Calculated properties

PBEsol gives VHfO4 (P21/c) an a of 5.527 Å, a lattice parameter b of 4.702 Å, a lattice parameter c of 5.545 Å, a density ρ of 7.368 g cm⁻³, a mean nearest-neighbor separation of 1.936 Å and a conventional unit cell angle β of 113.4 °.

revTPSS gives ordered In0.25Ga0.75Sb (P-43m) an average volume per atom of 30.4 A^3/atom.

rVV10 gives Mo2TiReTe8 (Pmm2) a density of states N(E) averaged over approximately EF ± 0.4 eV of 0.604 states/eV per atom, a DOS spin polarization near EF of 1.61 % and a largest on-site spin moment of 0.136 μ_B.

r2SCAN predicts that ordered Zr0.5Ti0.5Li (Imma) has an average volume per atom of 20.3 A^3/atom.

revPBE predicts that a (110) slab of gallium(III) antimonide (GaSb) (with a thickness of about 9 Å) has an ionisation energy of 4.32 eV.

HSE06 predicts that Ge2Si (Pmn21) has a theoretical smallest direct gap of 1.146 eV.

PBE+D3(BJ) gives a neutral Se-on-Te antisite in In4TeSe2S (R3m) (32-atom cell) a theoretical widest DOS gap near the Fermi level EF of 0.266 eV and a theoretical energy separation between the highest filled and lowest empty states of 0.266 eV.

r2SCAN predicts that the (010) surface of wolframite-type MgWO4 (P2/c) (11.5 Å film) has a surface formation energy of 0.66 J/m^2.

PBE+D3(BJ) gives a two-dimensional crystal of Ta2PdS5Se (Cm) (layer number N = 1) (remark: doubtful) a work function Φ of 5.42 eV.

PBE predicts that the (100) surface of TiVO4 (I-4m2) (3.8 Å film) has a magnetization M of 0.14 μB per atom.

MACE-MPA-0+D3(BJ) (machine-learned potential) predicts that La3YAl4O12 (Im-3m) has an average volume per atom of 10.7 A^3/atom.

r2SCAN+D3(BJ) gives a two-dimensional crystal of Sn5MgO6 (Pmm2) (layer number N = 1) an electron effective mass m* of 1.49 mₑ.

PBEsol predicts that the (10-10) surface of Sc2In (P63/mmc) (13.0 Å film) has a work function Φ of 3.78 eV.

PBEsol predicts that the (001) surface of NiLaBN (P4/nmm) (film thickness 7.4 Å) has a work function Φ of 2.13 eV.

HSE06@PBE predicts that the (001) surface of cotunnite-type strontium dihydride (film thickness 18.0 Å) has a theoretical band gap of 4.01 eV.

PET-OMat-S (machine-learned potential) predicts that the (100) surface of CaMn2Pb2 (I4/mmm) (6.8 Å film) (remark: not the ground state) has a surface formation energy of 0.68 J/m^2.

PBEsol predicts that a neutral Zr-site vacancy (V_Zr) in a sheet of ZrHf2S6 (36-atom host supercell, chemical potentials taken from the elemental phases) has a defect formation enthalpy ΔHf of 7.32 eV.

PBE predicts that RuNiCoSi6 (Imm2) (remark: doubtful: it includes the strain energy of another functional's geometry) has an E_form of -0.34 eV atom⁻¹.

PBEsol gives the (100) surface of ZnNaAs (P4/nmm) (film thickness 10.3 Å) an electron affinity (EA) of 3.52 eV.

LAK gives the (100) surface of BiMgK (P4/nmm) (film thickness 12.2 Å) (remark: doubtful: it includes the strain energy of another functional's geometry) a surface formation energy of 0.40 J/m^2.

PBE predicts that the (100) surface of ordered W0.5Mo0.5Si2 (Cmmm) (film thickness 4.6 Å) has a density of states N(E) averaged over approximately EF ± 0.2 eV of 0.728 states/eV per atom.

PBEsol gives a neutral Li vacancy in MnPd2Li (Fm-3m) (32-atom cell) (remark: doubtful) a total magnetic moment per cell of 35.66 μ_B.

PBE+D3(BJ) predicts that AlNaTe2 (Amm2) has a density of states N(E) averaged over approximately EF ± 0.4 eV of 0.356 states/eV per atom.

PET-MAD-S 1.6 (machine-learned potential) predicts that the (0001) surface of phenacite-type trigermanium tetranitride (film thickness 6.2 Å) has a surface formation energy of 2.19 J/m^2.